[PBEsol] (11-20)-oriented TaRuGe surface (space group P-6m2, no. 187), 6.4 Å thin film: surface energy = 2.49 J/m2